First-principles data

rev-vdW-DF2 predicts that Al(CH<sub>3</sub>)<sub>3</sub>Cl on the (211) surface of rhodium (remark: this method missed its lab check; a pose with a barely broken bond is lower; some starts fell apart, so it may be short-lived) has a formation energy ΔE<sub>f</sub> with respect to solid aluminum and gaseous CH<sub>4</sub>, HCl and H<sub>2</sub> of -0.64 eV.
rev-vdW-DF2 predicts that SiH* → H* + Si* on Co/Si-terminated CoSi(100) (remark: not checked against measurements) has a ΔE of reaction with adsorbates at infinite separation of -0.04 eV.
r2SCAN-D4//PBE0-D3(BJ) gives the gas-phase reaction AlHBr2 → AlHBr + Br (remark: not checked against measurements) an enthalpy of reaction at 298 K of 413.8 kJ/mol.
r2SCAN+rVV10 gives wurtzite AlN with Mg on 25% of the cation sites and Ti on 25% of the cation sites (stress-free, one quasi-random Al24Mg12Ti12N48 cell, uniform polarization reversal through the layered hexagonal structure) (remark: this method missed its lab check; probably an upper bound; real films switch at far lower fields) an intrinsic switching field from the maximum slope of the energy path, forward of 9.1 MV/cm and an E<sub>c</sub> (intrinsic, max. path slope, backward) of 7.3 MV/cm.
PBEsol + defect scattering theory gives an Al interstitial (Al<sub>i</sub>) in rhombohedral Al<sub>5</sub>Mo (R-3c) (remark: not checked against measurements; a host atom left its site as it relaxed; may depend on the cell's size; another form has nearly the same energy; may not be converged with the cell's size) a Δρ<sub>0</sub>,avg/c in the dilute limit of 21.3 μΩ cm per at.%.
r²SCAN predicts that Cu replacing Hf (Cu<sub>Hf</sub>) in monoclinic HfO<sub>2</sub> (P2<sub>1</sub>/c) (ground-state configuration in each charge state) (remark: not checked against measurements) has a lowest principal elastic dipole moment at charge -3 and E<sub>F</sub> = E<sub>v</sub> (positive sign: defect expands the lattice) of 6.5 eV, a middle eigenvalue of the elastic dipole tensor, charge state -3, E<sub>F</sub> at the valence band maximum (positive for lattice expansion) of 7.2 eV and a maximum principal elastic dipole, charge -3, E<sub>F</sub> − E<sub>VBM</sub> = 0 (positive for expansion) of 19.3 eV.
ωB97X-D3(BJ) predicts that gaseous SH(NEt2)⁻ (doublet, in loosely held pieces, anion of: (diethylamido)hydridosulfur) has a shortest d(S–H) of 1.346 Å and a sulfur–nitrogen distance of 4.166 Å.
PBEsol ΔSCF on r2SCAN geometries predicts that an O atom (bonded to 3 Al at 1.75 to 1.88 Å; 3.6 Å into the amorphous Al2O3 from the electrode's outer plane) in a stack of TiN(001)/a-Al<sub>2</sub>O<sub>3</sub>/TiN(001) stack with 5.2 extra O atoms per nm² (remark: atoms' shifts narrowly missed their lab check; one small model of the interface; the stack has a lower, rebuilt form; the oxide's binding energies are probably too high) has an O 1s XPS peak position in binding energy (E<sub>F</sub> = 0, calibrated to one measured peak) of 530.12 eV.
ωB97M-V/SMD//B3LYP-D4 predicts that acid hydrolysis of the Si–O bond in the SiO<sub>2</sub> cluster model SiF<sub>3</sub>-OSi(OH)<sub>3</sub> by aqueous H<sub>3</sub>O⁺ (3 extra explicit H2O, [etchant] = 1 M, associative pathway) (remark: this method missed its lab check; probably too high, as the hydronium must stay beside the bond) has a Gibbs free energy barrier at 25 °C (largest rise from the reactants or any preceding minimum) of 67.8 kJ/mol, a log10 of the reaction rate per bond in 1/s from the Eyring equation at 25 °C with 1 M etchant of 0.9 and a log10 k<sub>Eyring</sub> (second order, per bond, k in L mol⁻¹ s⁻¹, dilute limit, 25 °C) of 0.9.
CCSD(T)//ωB97X-D3(BJ) gives gas-phase AlH<sub>2</sub>(OH<sub>2</sub>) fragmentation yielding AlH<sub>2</sub> and H<sub>2</sub>O (remark: not checked against measurements) a 0 K bond dissociation energy of 0.62 eV.
ωB97M-V/SMD//B3LYP-D4 with no outer waters predicts that the aqueous conversion of [Ta(O2)2(OH)2(H2O)]⁻ (distorted pentagonal bipyramidal, singlet, ligand bound by 4 O) to [Ta(O2)2(OH)2]⁻ (trigonal prismatic, singlet, ligand bound by 4 O) (balanced by liquid water; ligand, in any protonation state: peroxide) (remark: not checked against measurements) has a ΔG⦵ at 25 °C of 9.3 kJ/mol.
BEEF-vdW on rescaled rev-vdW-DF2 geometries predicts that Al-terminated RuAl(100) with one Al atom in the surface plane replaced by Nb (remark: the same calculation in rev-vdW-DF2 missed its lab check on pure metals; run without spin, though it may be magnetic) has an E<sub>f</sub>(Nb_Al) with respect to solid Nb and Al of 0.99 eV and an E<sub>segr</sub> from a like site at 5.8 Å depth to this site (negative if exothermic) of 1.12 eV.
r²SCAN gives an additional sodium atom in the amorphous Na<sub>2</sub>Si<sub>2</sub>O<sub>5</sub> matrix (charge state +1, averaged over the lowest-energy site in each cell) (remark: this method missed its lab check; a learned potential made the glass) a shortest Na–X distance (X = any atom) of 2.33 Å.
B3LYP-D4/C-PCM gives the second transition state in the aqueous cleavage of the Si-O bond of Si(OPO(OH)2)(OSiH3)2-OSiH3 (a cluster model of SiO2) by OH⁻ (3 further explicit waters, etchant at 1 mol/L, associative path; at this point: Si-O breaks and H transfer) a Si–O_LG distance (LG: leaving group) of 1.896 Å and an unsigned wavenumber of the imaginary mode of 694 1/cm.
GGA-PBEsol predicts that the band of the antisymmetric Si-N stretch of NH bonded to two Si (one mode per cell) at the reacting site after the step N-H* + SiMe3(NMe2) → N-SiMe3* + HNMe2 on silicon (100)-(2×1) surface with one NH<sub>2</sub> group and one hydrogen atom per dimer and the groups lined up on one side of the row (supercell cross-section 1.2 nm²) (remark: the product may have lower forms) has a wave number (harmonic) of 933 1/cm.
LAK with a full core hole on r2SCAN geometries gives an O atom (of a hydroxyl; neighbours In at 2.21 Å (which has 6 O), In at 2.33 Å (6 O), In at 2.44 Å (5 O); H at 1.005 Å; 1.01 Å from the defect) at interstitial H (charge +1; as a hydroxyl; nearest metals In at 2.5 Å, In at 2.6 Å, In at 2.7 Å, In at 2.7 Å and In at 3.0 Å) in a-In–Ga–Zn–O with cation ratio In:Ga:Zn = 5:1:3 (broadened by 1 eV, energy scale aligned to the experimental peak of ZnO) (remark: not checked against measurements; a learned potential made the glass) an O K-edge absorption cross section at the 1st of 2 peaks of 0.93 Mb and a σ<sub>abs</sub> at O K-edge peak 2 of 2 of 1.43 Mb.